Computed values

We ran rev-vdW-DF2 on Ta(CH$_{3}$O)(NH)* → Ta(CH$_{3}$O)* + NH* on the N-terminated ε-TaN(10$\bar{1}$1) surface (remark: the saddle has no imaginary mode on a rigid slab) and found that its Ta-N distance in the transition state (breaking bond) is 3.29 Å, its net Bader charge on the adsorbate in the transition state is -0.22 e and its zero-point correction to the forward barrier is -0.02 eV.